Compound	Theory	Remark	0 K thermochemical limit for the reaction [eV]
gas-phase dissociative ionization e⁻ + HfCp(OMe)3 → Hf(OMe)3 + Cp⁺ + 2 e⁻	r2SCAN-D4//ωB97X-D3(BJ)	not checked against measurements	12.17